Computed values

r²SCAN+rVV10 gives the reaction Al* + THF(g) → Al(THF)* at the added Al atom (originally bonded to 5 F) on (01-12) face of α-AlF3 after addition of one AlF3 formula unit (1.92 nm² cell) (remark: not checked against measurements; a state may be metastable) a reaction energy of ligand uptake of -1.16 eV.
ωB97M-V//r²SCAN+rVV10 predicts that the reaction HfBr2* + F* + HBr(g) → HfBr3* + HF(g) at a top Hf atom (originally bonded to 6 F; already out on the surface, 6.3 Å from its lattice site) on fluorinated (-111)-oriented slab of monoclinic HfO2 with 18.3 × 10¹⁴ fluorine atoms per cm² (in a rebuilt form of the surface, 1.31 nm² cell) (remark: not checked against measurements; the surface has many rebuilt forms, and lower ones may exist; the surface is metastable, as it has a lower form) has a reaction energy of ligand uptake of 0.27 eV.